Computed values

formula  symmetry  functional  remark  G0W0 hole lifetime at 2 eV [fs]  G0W0 hole inelastic mean free path at 2 eV [nm]
orthorhombic Y3HfN4  Cmmm, no. 65  G0W0@r2SCAN  a lower bound  32.9  12.9